Calculated properties

Compound	Symmetry	Functional	Remark	Energy of mixing from Li2TaNbO6 and Na2TaNbO6 in the C2 structure [meV/atom]
NaLiTaNbO6	C2	SevenNet-l3i5 (machine-learned potential)	doubtful: the cell and its end members may not have kept one structure	-2.733